First-principles data

optB88-vdW//rev-vdW-DF2 predicts that Cl_ad on Mo(110) (remark: the same calculation in rev-vdW-DF2 missed its lab check) has an Ead (negative = bound) of -4.37 eV and a reaction energy of formation from gaseous HCl and gaseous H2 of -2.17 eV.
transition-state theory on optB88-vdW//r2SCAN+rVV10 predicts that the reaction N-[C3H7Cl2Si]* + Ru(EtCp)2 → N-Ru(EtCp)* + [C3H7Cl2Si]EtCp (Ru(EtCp)2 = bis(ethylcyclopentadienyl)ruthenium) at a full inhibitor layer of trichloro(propyl)silane (bound by Si(nPr)Cl3 + H* → SiC3H7Cl2* + HCl; 2.6 per nm²) on a-Si3N4 slab terminated by NH2 (4.3 nm⁻²) and NH (4.3 nm⁻²) (1.16 nm² surface unit cell, gas-phase pressure of 10 Pa) (remark: not checked against measurements; from a constrained structure, not a true saddle; its edge-sharing tetrahedra may be unusually reactive; one patch of a glass that a learned potential made; the final products' energy is unknown; the slab has a lower form; with estimated vibrations) has a log10 of the net turnover frequency in s⁻¹ at 150 °C, neglecting competing reactions of -61.5, a log10 of the net turnover frequency in s⁻¹ at 250 °C, neglecting competing reactions of -50.0 and a log10 of the net turnover frequency in s⁻¹ at 350 °C, neglecting competing reactions of -42.2.
PBEsol at r2SCAN's lattice gives N at the O position adjacent to an O monovacancy in corundum (alumina) (C1-symmetric defect with net charge +1) a mean N–Al distance (defect N to 3 Al neighbours) of 1.860 Å.
harmonic transition-state theory on optB88-vdW//rev-vdW-DF2 gives the fragmentation of adsorbed SiH3SiH2SiH2 into SiH3SiH2 and SiH2 adspecies on Si-terminated Mo3Si(110) (remark: the same calculation in rev-vdW-DF2 missed its lab check on barriers; an adsorbate has partly split; further bonds break past the saddle) a log₁₀ of the forward rate constant kf (s⁻¹) at 200 °C of 7.6, a log₁₀ of the forward rate constant kf (s⁻¹) at 300 °C of 8.3, a log₁₀ of the forward rate constant kf (s⁻¹) at 400 °C of 8.9 and a 300 °C reverse rate constant per site at unit coverages, log10(k/s⁻¹) of 2.1.
detailed balance with unit sticking on optB88-vdW//rev-vdW-DF2 gives CHCCHCO/Rh(111) (remark: the same calculation in rev-vdW-DF2 missed its lab check on binding energies) a log10(k_des/s⁻¹) at 200 °C of -21.3, a log10(k_des/s⁻¹) at 300 °C of -14.1 and a log10(k_des/s⁻¹) at 400 °C of -9.1.
BEEF-vdW on rev-vdW-DF2 geometries predicts that an ordered monolayer of the sulfonic acid C4H10O3S (R-SO3H → RSO3* + ½ H2, R = butyl) on bare W(110) (4.04 molecules per nm², 2 per cell) (remark: not checked against measurements) has a per-molecule reaction energy ΔEr (from the uncoated surface and gaseous reactant, ΔEr < 0 favorable) of -2.30 eV and a work function Φ of the uncoated substrate of 5.07 eV.
ωB97M-V/SMD//B3LYP-D4 with 12 explicit outer waters plus a DLPNO-CCSD(T) correction found without them predicts that the aqueous half-reaction [Au(OH)2(H2O)2]⁺ + 2 H⁺ + 2 e⁻ ⇌ [Au(H2O)2]⁺ + 2 H2O (remark: the method's mean absolute error on like measurements is 0.09 V) has a standard potential E° vs. SHE of 1.26 V.
r2SCAN+rVV10 gives C2H6 on bare C-type (bixbyite) Y2O3(111) (associative (non-dissociative) adsorption at 0.52 nm⁻²) a Bader charge on the adsorbate (net, positive for electron loss) of -0.03 e and a ΔE_vac on adsorption of -0.17 eV.